Computed values

We ran a mean-field microkinetic model on RPBE//rev-vdW-DF2 (worse than guessing on published processes) on thermal ALD of Mo on Mo(110) using Mo(C₆H₆)₂ and NH₃ (doses: 10 Pa for 2 s then 100 Pa for 10 s, with 5 s purges) (remark: this model missed its lab check; the model has no sink for the precursor's carbon, so any that stays limits growth; no growth of Mo, with solid Mo2C favoured; that may be false, as this functional puts deposition too far uphill) and found that its net growth per cycle (GPC) of Mo at 200 °C is 0.00 atoms/nm².